O interstitial near the interface between HfO2/SiO2 and Si0.5Ge0.5(001) strained to Si, 0.8 Å into amorphous SiO2 from interface 1, the upper Si0.5Ge0.5(001) face against SiO2, bonded to 2 Si at charge 0 and to 2 Si at charge -2; HSE06 (remark: one site in one model; its rebonding leaves an atom further out short of a bond; this method missed its lab check); isotropic hyperfine coupling constant A_iso of the 73Ge nucleus with the most spin density, charge state -1: -91.5 MHz
V_Ge near the HfO2/Ge(001) interface, at a depth of 1.8 Å in the Ge from interface 1, between its upper (001) surface and HfO2, site bound to 4 Ge; HSE06 (remark: one site in one model; this method missed its lab check); isotropic hyperfine coupling constant A_iso of the 73Ge nucleus with the most spin density, charge state +1: -234.8 MHz